Computed values

## quadruple perovskite CaCu₃Mn₄O₁₂, neutral oxygen vacancy
r²SCAN results
vacancy-induced change in total magnetic moment: 2 μB

## cubic Nb₆InBi (Pm3̄), neutral indium vacancy
r²SCAN+rVV10 results
vacancy-induced change in total magnetic moment: 0.00 μB

## tetragonal Hg₂GeSe₄ (I4̄), neutral selenium vacancy
r²SCAN+rVV10 results
vacancy-induced change in total magnetic moment: 0.00 μB

## orthorhombic Zr₃AlN (Cmcm), neutral nitrogen vacancy
r²SCAN results
vacancy-induced change in total magnetic moment: 0.00 μB

## monoclinic Li₄NiFe₃(PO₄)₄ (Pm), neutral oxygen vacancy
r²SCAN+U results
vacancy-induced change in total magnetic moment: 0.00 μB

## monoclinic AgCdAlTe₃ (Cm), neutral cadmium vacancy
r²SCAN+rVV10 results
vacancy-induced change in total magnetic moment: 0.00 μB

## cubic ZnS, neutral sulfur vacancy
r²SCAN results
vacancy-induced change in total magnetic moment: 0.00 μB

## orthorhombic Ba₅Ga₆O₁₄ (Cmc2₁), neutral oxygen vacancy
r²SCAN results
vacancy-induced change in total magnetic moment: 0.00 μB

## Y8As3S4 (C2/m), neutral S vacancy
r²SCAN results
vacancy-induced change in total magnetic moment: 0.00 μB

## Ba2NiWO6 (Fm-3m), neutral Ni vacancy
r²SCAN+U results
vacancy-induced change in total magnetic moment: 0.00 μB

## orthorhombic RbCu₂TaTe₄ (Ama2), neutral copper vacancy
r²SCAN+rVV10 results
vacancy-induced change in total magnetic moment: 0.00 μB

## PtZnSn (F-43m), neutral Zn vacancy
r²SCAN results
vacancy-induced change in total magnetic moment: 0.00 μB

## orthorhombic HfTi₂C₃ (Immm), neutral carbon vacancy
r²SCAN results
vacancy-induced change in total magnetic moment: 0.00 μB

## orthorhombic Sc₃TaN₄ (Cmmm), neutral nitrogen vacancy
r²SCAN results
vacancy-induced change in total magnetic moment: 0.00 μB

## CoGa2O4 (Fd-3m), neutral O vacancy
r²SCAN results
vacancy-induced change in total magnetic moment: 0.00 μB

## monoclinic Mg₂ZnTe₃ (Cc), neutral magnesium vacancy
r²SCAN+rVV10 results
vacancy-induced change in total magnetic moment: 0.00 μB

## orthorhombic LaNiB₃O₇ (Cmme), neutral oxygen vacancy
r²SCANh results
vacancy-induced change in total magnetic moment: 0.00 μB

## cubic Sc₂OsRh (Fm3̄m), neutral rhodium vacancy
r²SCAN results
vacancy-induced change in total magnetic moment: 0.00 μB

## orthorhombic Cs₂ZnTe₂ (Ibam), neutral zinc vacancy
r²SCAN results
vacancy-induced change in total magnetic moment: 0.00 μB

## Zr3WN6 (Cmc21), neutral N vacancy
r²SCAN results
vacancy-induced change in total magnetic moment: 1 μB

## monoclinic ordered Hg₀.₂₅Zn₀.₇₅O (Pm), neutral oxygen vacancy
r²SCAN results
vacancy-induced change in total magnetic moment: 0.00 μB

## Sr2Si5N8 (Pmn21), neutral N vacancy
r²SCANh results
vacancy-induced change in total magnetic moment: 1 μB

## tetragonal CuGaSnSe₄ (I4̄), neutral selenium vacancy
r²SCAN+rVV10 results
vacancy-induced change in total magnetic moment: 0.00 μB

## monoclinic ZnBeSi₂N₄ (Pc), neutral nitrogen vacancy
r²SCAN results
vacancy-induced change in total magnetic moment: 1 μB